| Formula | Case | Theory | Average length of the stretching bonds [Å] |
|---|---|---|---|
| α-cristobalite SiO₂(101) with a single-silanol density of 4.9 nm⁻² | band of the O-H stretch of weakly hydrogen-bonded OH bonded to Si (the lower in wavenumber of 2 such; one mode per cell) at the reacting site before the step In-O-H* + HfCl4 → In-O-HfCl3* + HCl (earlier: InMe3 binds at O-H and loses Me as CH4, then H2O replaces the grafted group's Me with OH, releasing CH4 (twice)), 1.6 nm² surface cell | PBEsol | 0.985 |